compound & space group & system & method & remark & mean electron effective mass [m_e] \\
\hline
In₃GaP₄ & Amm2 & - & DFT-LDA & - & 0.05 \\
Li₅AgO₂S & P4/mmm & +1.5% [100] uniaxial strain, lateral dimensions fixed & r²SCAN & doubtful & 0.82 \\
RbSr2AsI2 & P-6m2 & - & GGA-PBE & - & 0.21 \\
Ge₅SiP₆ & Cm & +2.4% axial strain in the [100] direction & DFT-LDA & doubtful: the gap is so narrow that the bands may be inverted & 0.30 \\
InGaAlAs₃ & Cm & - & GGA-PBEsol & - & 0.04 \\
Sb₄S₃Se₃ & Pm & +1% axial strain in the [010] direction & r²SCAN+D3(BJ) & - & 0.39 \\
GeZn₂O₃ & P6₃mc & - & DFT-LDA & - & 0.28 \\
ScTaCl₈ & P2 & - & GGA-PBE & - & 2.74 \\